Relaxed structures from a DFT study of interstitial B at the 1/2⟨110⟩ 60° dislocation in Au (Fm-3m)

They can include metastable forms and reference structures, such as a clean host or a free molecule. Learned potentials proposed many of the starting structures, and made any amorphous part.

The defect in the dipole's cell (Au630B), relaxed in PBEsol with the first 408 atoms held:
631
Lattice="43.9403 0 -0.7218 1.2405 28.2963 0.7132 0 0 8.6613" pbc="T T T"
Au 20.598 1.246 -0.286
Au 22.343 3.484 -0.265
Au 42.462 10.467 -0.264
Au 44.093 12.923 -0.321
Au 24.117 5.735 -0.234
Au 30.933 7.942 -0.177
Au 25.957 8.037 -0.189
Au 40.888 8.031 -0.162
Au 37.557 10.347 -0.157
Au 39.202 12.779 -0.186
Au 39.33 5.637 -0.109
Au 35.922 7.942 -0.146
Au 32.637 10.303 -0.128
Au 27.719 10.375 -0.126
Au 42.842 3.41 -0.025
Au 24.541 12.894 -0.036
Au 21.354 15.452 0.074
Au 19.93 20.302 0.224
Au 3.418 10.666 0.269
Au 1.867 8.208 0.388
Au 1.799 15.387 0.369
Au 20.11 27.293 0.397
Au 0.494 5.775 0.713
Au 2.457 1.239 0.805
Au 4.097 3.591 0.917
Au 7.662 1.351 1.085
Au 18.012 1.334 1.193
Au 12.848 1.4 1.218
Au 19.751 3.582 1.217
Au 26.666 5.664 1.198
Au 21.545 5.822 1.233
Au 5.761 5.899 1.224
Au 43.357 8.107 1.224
Au 40.011 10.398 1.245
Au 41.647 12.837 1.196
Au 43.294 15.285 1.17
Au 9.334 3.659 1.262
Au 14.542 3.7 1.284
Au 36.798 5.597 1.295
Au 16.305 5.97 1.303
Au 33.429 7.931 1.283
Au 28.44 7.978 1.257
Au 38.409 7.977 1.301
Au 23.492 8.119 1.263
Au 18.646 8.322 1.307
Au 30.175 10.324 1.317
Au 35.1 10.313 1.308
Au 25.274 10.454 1.323
Au 43.805 1.14 1.448
Au 40.27 3.332 1.357
Au 41.872 5.698 1.374
Au 11.007 5.981 1.366
Au 9.122 8.33 1.445
Au 13.89 8.419 1.369
Au 20.42 10.669 1.357
Au 15.572 10.831 1.417
Au 26.977 12.796 1.392
Au 22.11 13.006 1.426
Au 10.721 10.801 1.496
Au 12.356 13.234 1.533
Au 17.24 13.196 1.471
Au 23.786 15.341 1.499
Au 18.917 15.545 1.533
Au 4.005 22.616 1.545
Au 2.067 27.171 1.468
Au 5.866 10.718 1.619
Au 7.485 13.149 1.627
Au 9.132 15.587 1.625
Au 14.023 15.634 1.564
Au 20.619 17.889 1.6
Au 10.79 18.008 1.618
Au 15.715 18.008 1.606
Au 7.477 20.34 1.625
Au 12.456 20.394 1.639
Au 9.081 22.722 1.625
Au 5.604 24.982 1.56
Au 7.237 27.334 1.633
Au 4.296 8.295 1.67
Au 4.246 15.476 1.737
Au 5.88 17.917 1.686
Au 2.531 20.204 1.712
Au 17.445 20.357 1.665
Au 14.144 22.739 1.703
Au 19.211 22.674 1.725
Au 10.732 25.063 1.705
Au 0.971 10.565 1.813
Au 2.598 13.026 1.765
Au 0.98 17.745 1.847
Au 20.953 24.951 1.775
Au 15.841 25.058 1.786
Au 12.407 27.382 1.825
Au 17.54 27.356 1.858
Au 1.488 3.501 2.22
Au 3.093 5.848 2.314
Au 5.052 1.319 2.366
Au 20.598 1.246 2.601
Au 10.262 1.38 2.627
Au 22.343 3.484 2.622
Au 6.723 3.623 2.591
Au 42.462 10.467 2.623
Au 44.093 12.923 2.566
Au 15.429 1.388 2.66
Au 11.938 3.695 2.737
Au 17.148 3.66 2.698
Au 24.117 5.735 2.653
Au 18.942 5.908 2.709
Au 30.933 7.942 2.711
Au 35.922 7.942 2.741
Au 25.957 8.037 2.698
Au 40.888 8.031 2.725
Au 21.054 8.219 2.725
Au 37.557 10.347 2.73
Au 39.202 12.779 2.701
Au 39.33 5.637 2.779
Au 8.383 5.939 2.796
Au 13.651 5.997 2.784
Au 11.514 8.386 2.846
Au 16.263 8.397 2.781
Au 32.637 10.303 2.759
Au 27.719 10.375 2.761
Au 22.843 10.556 2.78
Au 17.998 10.77 2.828
Au 42.842 3.41 2.863
Au 13.146 10.839 2.897
Au 24.541 12.894 2.851
Au 19.678 13.114 2.891
Au 14.798 13.238 2.943
Au 1.439 22.538 2.922
Au 3.031 24.902 2.941
Au 6.713 8.3 2.967
Au 8.297 10.752 2.992
Au 9.92 13.196 3.019
Au 21.354 15.452 2.961
Au 11.576 15.624 3.033
Au 16.472 15.608 2.99
Au 18.173 17.963 3.049
Au 6.548 22.679 3.028
Au 4.653 27.264 2.984
Au 5.044 13.1 3.134
Au 6.69 15.538 3.118
Au 8.333 17.971 3.086
Au 13.252 18.023 3.052
Au 4.998 20.283 3.091
Au 19.93 20.302 3.111
Au 9.963 20.378 3.069
Au 14.952 20.387 3.098
Au 11.613 22.74 3.112
Au 8.168 25.039 3.072
Au 3.418 10.666 3.156
Au 3.428 17.845 3.199
Au 16.676 22.719 3.165
Au 18.393 25.019 3.232
Au 13.289 25.069 3.204
Au 9.827 27.364 3.191
Au 1.867 8.208 3.275
Au 1.799 15.387 3.256
Au 20.11 27.293 3.284
Au 14.975 27.384 3.3
Au 0.494 5.775 3.6
Au 2.457 1.239 3.692
Au 4.097 3.591 3.804
Au 7.662 1.351 3.972
Au 18.012 1.334 4.08
Au 12.848 1.4 4.105
Au 19.751 3.582 4.104
Au 9.334 3.659 4.149
Au 26.666 5.664 4.085
Au 21.545 5.822 4.12
Au 5.761 5.899 4.111
Au 28.44 7.978 4.144
Au 43.357 8.107 4.111
Au 40.011 10.398 4.132
Au 41.647 12.837 4.083
Au 43.294 15.285 4.057
Au 40.27 3.332 4.244
Au 14.542 3.7 4.171
Au 36.798 5.597 4.182
Au 16.305 5.97 4.191
Au 33.429 7.931 4.17
Au 38.409 7.977 4.188
Au 23.492 8.119 4.15
Au 18.646 8.322 4.194
Au 30.175 10.324 4.204
Au 35.1 10.313 4.195
Au 25.274 10.454 4.21
Au 20.42 10.669 4.245
Au 43.805 1.14 4.335
Au 41.872 5.698 4.261
Au 11.007 5.981 4.253
Au 9.122 8.33 4.332
Au 13.89 8.419 4.257
Au 15.572 10.831 4.304
Au 26.977 12.796 4.279
Au 22.11 13.006 4.313
Au 10.721 10.801 4.383
Au 12.356 13.234 4.42
Au 17.24 13.196 4.358
Au 23.786 15.341 4.386
Au 18.917 15.545 4.42
Au 4.005 22.616 4.433
Au 5.604 24.982 4.447
Au 2.067 27.171 4.355
Au 5.866 10.718 4.506
Au 7.485 13.149 4.514
Au 9.132 15.587 4.512
Au 14.023 15.634 4.451
Au 20.619 17.889 4.487
Au 10.79 18.008 4.505
Au 15.715 18.008 4.493
Au 7.477 20.34 4.512
Au 12.456 20.394 4.526
Au 9.081 22.722 4.512
Au 7.237 27.334 4.52
Au 4.296 8.295 4.557
Au 4.246 15.476 4.624
Au 5.88 17.917 4.573
Au 2.531 20.204 4.599
Au 17.445 20.357 4.552
Au 14.144 22.739 4.59
Au 19.211 22.674 4.612
Au 10.732 25.063 4.592
Au 0.971 10.565 4.7
Au 2.598 13.026 4.652
Au 0.98 17.745 4.734
Au 20.953 24.951 4.662
Au 15.841 25.058 4.673
Au 12.407 27.382 4.712
Au 17.54 27.356 4.746
Au 1.488 3.501 5.107
Au 3.093 5.848 5.201
Au 5.052 1.319 5.253
Au 20.598 1.246 5.488
Au 10.262 1.38 5.514
Au 15.429 1.388 5.547
Au 22.343 3.484 5.51
Au 6.723 3.623 5.478
Au 24.117 5.735 5.54
Au 42.462 10.467 5.51
Au 44.093 12.923 5.453
Au 11.938 3.695 5.624
Au 17.148 3.66 5.586
Au 18.942 5.908 5.596
Au 30.933 7.942 5.598
Au 35.922 7.942 5.628
Au 25.957 8.037 5.586
Au 40.888 8.031 5.612
Au 21.054 8.219 5.612
Au 32.637 10.303 5.647
Au 37.557 10.347 5.617
Au 27.719 10.375 5.648
Au 39.202 12.779 5.588
Au 39.33 5.637 5.666
Au 8.383 5.94 5.683
Au 13.651 5.997 5.671
Au 11.514 8.386 5.733
Au 16.263 8.397 5.668
Au 22.843 10.556 5.667
Au 17.998 10.77 5.715
Au 24.541 12.894 5.738
Au 42.842 3.41 5.75
Au 13.145 10.839 5.784
Au 19.678 13.114 5.778
Au 14.798 13.238 5.83
Au 21.354 15.452 5.848
Au 1.439 22.538 5.809
Au 3.031 24.902 5.828
Au 6.713 8.3 5.855
Au 8.297 10.752 5.879
Au 9.92 13.196 5.906
Au 11.576 15.624 5.92
Au 16.472 15.608 5.877
Au 13.252 18.023 5.939
Au 18.173 17.963 5.936
Au 6.548 22.679 5.916
Au 4.653 27.264 5.871
Au 3.418 10.666 6.043
Au 5.044 13.1 6.021
Au 6.69 15.538 6.005
Au 8.333 17.971 5.973
Au 4.998 20.283 5.978
Au 19.93 20.302 5.998
Au 9.963 20.378 5.956
Au 14.952 20.387 5.985
Au 11.613 22.74 5.999
Au 8.168 25.039 5.959
Au 1.799 15.387 6.143
Au 3.428 17.845 6.086
Au 16.676 22.719 6.052
Au 18.393 25.019 6.119
Au 13.289 25.069 6.091
Au 9.827 27.364 6.078
Au 1.867 8.208 6.162
Au 20.11 27.293 6.171
Au 14.975 27.384 6.187
Au 0.494 5.775 6.487
Au 2.457 1.239 6.579
Au 4.097 3.591 6.692
Au 7.662 1.351 6.859
Au 43.294 15.285 6.944
Au 18.012 1.334 6.968
Au 12.848 1.4 6.992
Au 19.751 3.582 6.991
Au 9.334 3.659 7.037
Au 26.666 5.664 6.973
Au 21.545 5.822 7.007
Au 5.761 5.899 6.998
Au 28.44 7.978 7.031
Au 23.492 8.119 7.038
Au 43.357 8.107 6.999
Au 40.011 10.398 7.019
Au 41.647 12.837 6.971
Au 40.27 3.332 7.131
Au 14.542 3.7 7.058
Au 36.798 5.597 7.069
Au 41.872 5.698 7.149
Au 11.007 5.981 7.14
Au 16.305 5.97 7.078
Au 33.429 7.931 7.057
Au 38.409 7.977 7.075
Au 18.646 8.322 7.081
Au 13.89 8.419 7.144
Au 30.175 10.324 7.091
Au 35.1 10.313 7.083
Au 25.274 10.454 7.098
Au 20.42 10.669 7.131
Au 43.805 1.14 7.223
Au 9.122 8.33 7.219
Au 15.572 10.831 7.191
Au 26.977 12.796 7.167
Au 22.11 13.006 7.2
Au 17.24 13.196 7.245
Au 2.067 27.171 7.242
Au 10.721 10.801 7.27
Au 12.356 13.234 7.307
Au 23.786 15.341 7.274
Au 18.917 15.545 7.307
Au 14.023 15.634 7.338
Au 4.005 22.616 7.32
Au 5.604 24.982 7.334
Au 4.296 8.295 7.444
Au 5.866 10.718 7.393
Au 7.485 13.149 7.402
Au 9.132 15.587 7.399
Au 20.619 17.889 7.374
Au 10.79 18.008 7.392
Au 15.715 18.008 7.38
Au 7.477 20.34 7.399
Au 12.456 20.394 7.413
Au 17.445 20.357 7.439
Au 9.081 22.722 7.399
Au 7.237 27.334 7.407
Au 2.598 13.026 7.539
Au 4.246 15.476 7.511
Au 5.88 17.917 7.461
Au 2.531 20.204 7.486
Au 14.144 22.739 7.477
Au 19.211 22.674 7.499
Au 20.953 24.951 7.549
Au 10.732 25.063 7.479
Au 0.971 10.565 7.586
Au 0.98 17.745 7.621
Au 15.841 25.058 7.56
Au 12.407 27.382 7.599
Au 17.54 27.356 7.633
Au 1.488 3.502 7.994
Au 5.052 1.319 8.14
Au 3.093 5.848 8.088
Au 10.262 1.38 8.401
Au 15.429 1.388 8.434
Au 6.723 3.623 8.365
Au 11.938 3.695 8.511
Au 17.148 3.66 8.472
Au 18.942 5.908 8.483
Au 21.054 8.219 8.499
Au 8.383 5.939 8.569
Au 13.651 5.997 8.558
Au 11.514 8.386 8.62
Au 16.263 8.397 8.555
Au 22.843 10.556 8.554
Au 17.998 10.77 8.602
Au 6.713 8.3 8.741
Au 13.146 10.839 8.671
Au 19.678 13.114 8.665
Au 14.798 13.238 8.717
Au 1.439 22.538 8.695
Au 3.031 24.902 8.715
Au 8.297 10.752 8.766
Au 9.92 13.196 8.793
Au 11.576 15.624 8.807
Au 16.472 15.608 8.764
Au 13.252 18.023 8.826
Au 18.173 17.963 8.823
Au 9.963 20.378 8.843
Au 6.548 22.679 8.802
Au 8.168 25.039 8.846
Au 4.653 27.264 8.757
Au 5.044 13.1 8.908
Au 6.69 15.538 8.892
Au 8.333 17.971 8.86
Au 4.998 20.283 8.865
Au 14.952 20.387 8.872
Au 11.613 22.74 8.886
Au 16.676 22.719 8.939
Au 3.428 17.845 8.973
Au 18.393 25.019 9.006
Au 13.289 25.069 8.977
Au 9.827 27.364 8.965
Au 14.975 27.384 9.074
Au 30.898 0.939 -0.374
Au 25.761 1.059 -0.353
Au 36.052 0.966 -0.264
Au 27.486 3.323 -0.306
Au 32.587 3.253 -0.277
Au 37.706 3.286 -0.153
Au 29.205 5.616 -0.241
Au 34.267 5.583 -0.19
Au 40.849 15.211 -0.201
Au 42.475 17.644 -0.222
Au 41.223 1.054 -0.066
Au 29.42 12.724 -0.065
Au 34.32 12.692 -0.105
Au 35.977 15.122 -0.089
Au 37.601 17.567 -0.066
Au 31.095 15.08 -0.015
Au 26.216 15.231 0.035
Au 32.759 17.458 0.029
Au 39.195 20.007 -0.047
Au 27.899 17.572 0.1
Au 23.053 17.787 0.144
Au 34.388 19.93 0.072
Au 37.559 22.384 0.142
Au 29.646 19.931 0.154
Au 24.837 20.122 0.201
Au 32.012 22.247 0.218
Au 26.847 22.434 0.232
Au 33.982 24.64 0.229
Au 28.667 24.689 0.25
Au 21.745 22.603 0.273
Au 39.183 24.708 0.343
Au 23.514 24.866 0.309
Au 30.426 26.949 0.276
Au 35.631 26.953 0.312
Au 25.262 27.111 0.334
Au 42.781 22.469 0.575
Au 40.829 27.012 0.55
Au 44.389 24.813 0.691
Au 33.463 0.937 1.105
Au 28.332 0.985 1.071
Au 23.181 1.151 1.121
Au 30.038 3.275 1.14
Au 35.142 3.258 1.218
Au 24.921 3.395 1.152
Au 31.737 5.589 1.221
Au 38.633 0.991 1.287
Au 36.762 12.731 1.304
Au 38.41 15.168 1.304
Au 40.031 17.593 1.311
Au 41.605 20.017 1.26
Au 31.87 12.686 1.362
Au 33.542 15.074 1.394
Au 35.181 17.515 1.43
Au 28.65 15.136 1.456
Au 30.321 17.478 1.511
Au 36.783 19.993 1.474
Au 25.478 17.677 1.568
Au 32.016 19.84 1.575
Au 27.249 20.021 1.622
Au 34.892 22.325 1.556
Au 22.394 20.217 1.66
Au 29.45 22.358 1.654
Au 40.145 22.417 1.709
Au 24.293 22.519 1.697
Au 31.281 24.626 1.674
Au 36.567 24.661 1.674
Au 26.087 24.776 1.723
Au 33.013 26.925 1.711
Au 27.843 27.022 1.745
Au 38.218 26.973 1.849
Au 22.682 27.207 1.811
Au 41.788 24.735 1.985
Au 43.419 27.078 2.109
Au 30.894 0.947 2.515
Au 25.76 1.06 2.534
Au 44.029 20.098 2.549
Au 36.037 0.952 2.622
Au 27.486 3.322 2.582
Au 32.586 3.255 2.609
Au 29.205 5.615 2.647
Au 37.702 3.28 2.734
Au 34.267 5.583 2.697
Au 40.849 15.21 2.686
Au 42.475 17.643 2.665
Au 41.22 1.053 2.82
Au 29.419 12.721 2.822
Au 34.319 12.693 2.783
Au 35.977 15.12 2.797
Au 37.6 17.568 2.822
Au 39.19 20.01 2.841
Au 31.094 15.073 2.873
Au 26.216 15.23 2.922
Au 32.758 17.445 2.918
Au 27.897 17.567 2.987
Au 23.053 17.786 3.031
Au 29.633 19.923 3.037
Au 34.397 19.923 2.961
Au 32.192 22.305 3.036
Au 37.537 22.379 3.015
Au 24.835 20.122 3.089
Au 26.86 22.434 3.114
Au 33.924 24.616 3.065
Au 28.676 24.692 3.133
Au 21.748 22.602 3.159
Au 39.177 24.7 3.226
Au 23.513 24.866 3.195
Au 35.604 26.93 3.196
Au 30.428 26.951 3.162
Au 25.26 27.112 3.221
Au 40.827 27.008 3.435
Au 42.787 22.468 3.459
Au 44.39 24.814 3.578
Au 33.46 0.938 3.991
Au 28.333 0.983 3.959
Au 23.181 1.151 4.009
Au 30.038 3.274 4.031
Au 24.921 3.395 4.039
Au 35.139 3.258 4.104
Au 31.737 5.588 4.109
Au 41.606 20.014 4.145
Au 38.634 0.991 4.172
Au 36.762 12.731 4.192
Au 38.409 15.167 4.19
Au 40.031 17.592 4.196
Au 31.87 12.685 4.251
Au 28.65 15.135 4.344
Au 33.541 15.072 4.285
Au 35.181 17.512 4.317
Au 30.321 17.48 4.397
Au 32.016 19.848 4.425
Au 36.784 19.993 4.366
Au 34.911 22.326 4.408
Au 25.478 17.677 4.455
Au 27.249 20.022 4.51
Au 22.394 20.217 4.548
Au 29.45 22.357 4.51
Au 31.285 24.625 4.526
Au 36.581 24.661 4.548
Au 40.157 22.416 4.592
Au 24.292 22.519 4.583
Au 26.085 24.776 4.606
Au 33.012 26.925 4.59
Au 27.842 27.022 4.629
Au 38.222 26.974 4.731
Au 22.682 27.207 4.699
Au 41.794 24.737 4.871
Au 43.423 27.08 4.995
Au 30.896 0.937 5.405
Au 25.762 1.058 5.422
Au 44.028 20.099 5.437
Au 36.047 0.964 5.508
Au 27.486 3.322 5.468
Au 32.586 3.252 5.498
Au 29.205 5.616 5.534
Au 37.705 3.285 5.62
Au 34.267 5.583 5.584
Au 40.849 15.211 5.573
Au 42.475 17.644 5.552
Au 41.225 1.056 5.706
Au 29.42 12.723 5.71
Au 34.321 12.691 5.67
Au 35.977 15.121 5.685
Au 37.601 17.566 5.709
Au 39.197 20.004 5.726
Au 31.095 15.08 5.76
Au 26.216 15.231 5.81
Au 32.757 17.459 5.805
Au 34.389 19.93 5.847
Au 27.899 17.572 5.873
Au 23.053 17.786 5.919
Au 29.645 19.932 5.918
Au 32.037 22.252 5.861
Au 37.573 22.382 5.893
Au 33.989 24.633 5.894
Au 24.837 20.122 5.977
Au 26.844 22.434 5.996
Au 21.745 22.602 6.046
Au 28.665 24.689 6.012
Au 30.424 26.945 6.049
Au 39.196 24.707 6.112
Au 23.513 24.866 6.082
Au 35.629 26.95 6.077
Au 25.262 27.111 6.107
Au 42.785 22.469 6.349
Au 40.836 27.014 6.322
Au 44.39 24.813 6.465
Au 28.333 0.985 6.846
Au 33.463 0.934 6.878
Au 23.181 1.15 6.896
Au 30.039 3.273 6.916
Au 24.921 3.395 6.926
Au 35.139 3.259 6.992
Au 31.737 5.587 6.995
Au 41.607 20.017 7.034
Au 38.643 0.996 7.06
Au 31.87 12.688 7.137
Au 36.762 12.732 7.079
Au 38.41 15.167 7.078
Au 40.031 17.592 7.085
Au 28.651 15.138 7.23
Au 33.542 15.074 7.17
Au 35.181 17.515 7.204
Au 36.788 19.992 7.249
Au 30.32 17.486 7.285
Au 25.479 17.679 7.343
Au 32.02 19.851 7.328
Au 35.017 22.32 7.312
Au 27.257 20.023 7.396
Au 22.394 20.217 7.435
Au 29.388 22.348 7.412
B 33.091 23.349 7.388
Au 31.238 24.619 7.434
Au 36.619 24.686 7.443
Au 40.152 22.418 7.483
Au 24.287 22.519 7.472
Au 26.084 24.773 7.495
Au 33.019 26.908 7.481
Au 27.842 27.019 7.518
Au 38.236 26.99 7.62
Au 22.683 27.206 7.586
Au 41.791 24.738 7.76
Au 43.422 27.08 7.884
Au 44.028 20.1 8.324

The defect in the perfect supercell (Au243B), relaxed in PBEsol with the first 33 atoms held:
244
Lattice="22.5026 0 1.4436 12.5015 21.2157 1.4436 0 0 8.6613" pbc="T T T"
Au 12.502 0 1.444
Au 9.168 2.357 1.444
Au 14.168 2.357 1.444
Au 5.834 4.715 1.444
Au 11.668 2.357 2.887
Au 8.334 4.715 2.887
Au 18.336 4.715 2.887
Au 5.001 7.072 2.887
Au 25.003 7.072 2.887
Au 12.502 0 4.331
Au 9.168 2.357 4.331
Au 14.168 2.357 4.331
Au 5.834 4.715 4.331
Au 22.503 7.072 4.331
Au 24.17 9.429 4.331
Au 11.668 2.357 5.774
Au 8.334 4.715 5.774
Au 18.336 4.715 5.774
Au 5.001 7.072 5.774
Au 25.003 7.072 5.774
Au 12.502 0 7.218
Au 9.168 2.357 7.218
Au 14.168 2.357 7.218
Au 5.834 4.715 7.218
Au 22.503 7.072 7.218
Au 24.17 9.429 7.218
Au 11.668 2.357 8.661
Au 8.334 4.715 8.661
Au 18.336 4.715 8.661
Au 5.001 7.072 8.661
Au 25.003 7.072 8.661
Au 22.503 7.072 10.105
Au 24.17 9.429 10.105
Au 2.506 0.019 1.444
Au 7.509 0.003 1.444
Au 22.502 0.02 1.446
Au 4.169 2.365 1.444
Au 19.167 2.363 1.446
Au 10.833 4.708 1.444
Au 15.837 4.705 1.446
Au 7.497 7.067 1.445
Au 12.502 7.056 1.445
Au 17.506 7.064 1.444
Au 9.16 9.411 1.445
Au 14.177 9.404 1.446
Au 10.817 11.746 1.442
Au 15.862 11.749 1.433
Au 12.466 14.061 1.388
Au 5.014 0.016 2.888
Au 10.007 0.001 2.888
Au 15 0 2.889
Au 19.999 0.015 2.891
Au 1.668 2.37 2.888
Au 6.672 2.363 2.887
Au 16.669 2.352 2.889
Au 21.668 2.37 2.888
Au 3.335 4.721 2.887
Au 13.335 4.707 2.889
Au 23.336 4.72 2.886
Au 10.002 7.063 2.888
Au 15.006 7.055 2.888
Au 20.004 7.074 2.887
Au 6.664 9.426 2.888
Au 11.669 9.408 2.891
Au 16.679 9.41 2.888
Au 21.674 9.428 2.887
Au 26.667 9.427 2.887
Au 13.344 11.745 2.89
Au 8.328 11.776 2.891
Au 18.351 11.782 2.887
Au 23.345 11.785 2.887
Au 28.335 11.782 2.888
Au 9.983 14.128 2.892
Au 15.106 14.075 2.885
Au 20.028 14.145 2.885
Au 25.009 14.142 2.889
Au 29.997 14.137 2.892
B 13.344 15.32 2.89
Au 16.704 16.512 2.888
Au 21.683 16.503 2.888
Au 26.672 16.501 2.89
Au 31.641 16.503 2.883
Au 11.582 16.565 2.896
Au 13.339 18.895 2.89
Au 18.353 18.866 2.886
Au 23.342 18.86 2.889
Au 28.336 18.857 2.891
Au 33.324 18.89 2.881
Au 30.002 21.213 2.891
Au 2.503 0.019 4.333
Au 7.508 0.003 4.332
Au 17.501 -0.001 4.334
Au 22.501 0.02 4.332
Au 4.17 2.365 4.331
Au 19.167 2.363 4.332
Au 10.833 4.709 4.332
Au 15.838 4.705 4.331
Au 20.835 4.72 4.33
Au 7.498 7.067 4.331
Au 12.502 7.058 4.333
Au 17.507 7.064 4.33
Au 9.161 9.412 4.334
Au 14.176 9.404 4.333
Au 19.177 9.427 4.33
Au 10.82 11.746 4.341
Au 15.862 11.749 4.342
Au 20.848 11.786 4.33
Au 25.841 11.784 4.33
Au 17.55 14.137 4.34
Au 22.516 14.143 4.331
Au 27.505 14.141 4.333
Au 19.192 16.505 4.33
Au 24.179 16.502 4.331
Au 29.161 16.497 4.337
Au 15.866 18.895 4.337
Au 20.848 18.861 4.332
Au 25.839 18.86 4.333
Au 30.834 18.859 4.336
Au 12.462 14.066 4.398
Au 14.222 16.579 4.394
Au 5.004 0.004 5.773
Au 10.005 0.001 5.775
Au 15 0.001 5.775
Au 19.996 0.013 5.781
Au 1.666 2.372 5.775
Au 6.669 2.359 5.774
Au 16.669 2.354 5.775
Au 21.666 2.37 5.773
Au 3.335 4.719 5.774
Au 13.335 4.706 5.775
Au 23.336 4.721 5.774
Au 10 7.064 5.777
Au 15.007 7.054 5.773
Au 20.006 7.072 5.773
Au 6.665 9.425 5.777
Au 11.671 9.407 5.781
Au 16.682 9.411 5.777
Au 21.675 9.429 5.772
Au 26.668 9.427 5.775
Au 13.35 11.742 5.789
Au 8.329 11.776 5.78
Au 18.355 11.778 5.777
Au 23.345 11.786 5.773
Au 28.335 11.781 5.777
Au 9.977 14.134 5.793
Au 15.023 14.131 5.781
Au 20.028 14.142 5.778
Au 25.012 14.143 5.774
Au 29.998 14.137 5.779
Au 11.667 16.509 5.791
Au 16.711 16.504 5.783
Au 21.686 16.503 5.772
Au 26.669 16.501 5.778
Au 31.641 16.504 5.794
Au 13.332 18.899 5.789
Au 18.353 18.864 5.777
Au 23.343 18.86 5.776
Au 28.335 18.858 5.777
Au 33.323 18.89 5.79
Au 2.504 0.019 7.215
Au 7.507 0.004 7.217
Au 17.497 0.001 7.221
Au 22.495 0.028 7.22
Au 4.17 2.364 7.216
Au 19.166 2.365 7.219
Au 10.833 4.709 7.219
Au 15.837 4.706 7.219
Au 20.835 4.719 7.218
Au 7.501 7.071 7.219
Au 12.504 7.055 7.22
Au 17.508 7.062 7.218
Au 9.169 9.424 7.222
Au 14.183 9.396 7.22
Au 19.18 9.424 7.217
Au 10.838 11.774 7.222
Au 15.855 11.773 7.218
Au 20.853 11.783 7.217
Au 25.838 11.784 7.218
Au 12.503 14.126 7.223
Au 17.523 14.137 7.216
Au 22.523 14.144 7.218
Au 27.503 14.142 7.219
Au 14.185 16.513 7.219
Au 19.201 16.5 7.217
Au 24.175 16.503 7.218
Au 29.159 16.501 7.228
Au 15.845 18.867 7.218
Au 20.849 18.86 7.219
Au 25.839 18.859 7.219
Au 30.828 18.862 7.227
Au 16.71 16.506 8.648
Au 5.014 0.015 8.661
Au 10.006 0.002 8.661
Au 15 0 8.665
Au 19.995 0.014 8.662
Au 1.669 2.369 8.661
Au 6.671 2.362 8.662
Au 16.668 2.354 8.664
Au 21.666 2.371 8.665
Au 3.335 4.719 8.661
Au 13.336 4.707 8.662
Au 23.337 4.721 8.662
Au 10.001 7.063 8.663
Au 15.008 7.054 8.665
Au 20.005 7.072 8.662
Au 6.665 9.425 8.662
Au 11.672 9.407 8.662
Au 16.681 9.411 8.659
Au 21.675 9.428 8.662
Au 26.669 9.427 8.661
Au 13.351 11.741 8.652
Au 8.328 11.778 8.662
Au 18.357 11.778 8.657
Au 23.345 11.786 8.662
Au 28.334 11.783 8.662
Au 9.977 14.137 8.658
Au 15.021 14.13 8.652
Au 20.029 14.141 8.655
Au 25.013 14.142 8.663
Au 29.987 14.142 8.666
Au 11.665 16.508 8.662
Au 21.685 16.502 8.663
Au 26.665 16.501 8.664
Au 31.667 16.503 8.668
Au 13.333 18.897 8.652
Au 18.352 18.866 8.659
Au 23.344 18.859 8.663
Au 28.331 18.86 8.665
Au 33.331 18.866 8.666
Au 14.227 16.573 10.044
Au 20.835 4.72 10.105
Au 19.176 9.427 10.104
Au 20.848 11.785 10.105
Au 25.84 11.784 10.105
Au 17.549 14.136 10.09
Au 22.519 14.144 10.104
Au 27.502 14.14 10.11
Au 19.191 16.504 10.104
Au 24.176 16.501 10.107
Au 29.16 16.5 10.105
Au 15.863 18.895 10.099
Au 20.848 18.862 10.105
Au 25.838 18.859 10.108
Au 30.83 18.862 10.106
